First-principles data

formula & system & method & remark & A_iso(¹¹⁵In) [MHz] & ¹¹⁵In dipolar hyperfine coupling T (A∥ = A_iso + 2T) [MHz] \\
\hline
bixbyite indium oxide & Tc dopant on an In site, charge +2, spin 1, on the In site with 6 O at a mean 2.19 Å, about C2 symmetry, nucleus: In with 6 O at 2.15 to 2.34 Å, 3.4 Å from the atom with the most spin, mean of 2 alike & DD-PBE0 on HSE06 geometries & the isotropic part lacks core polarization & 58.0 & 1.81 \\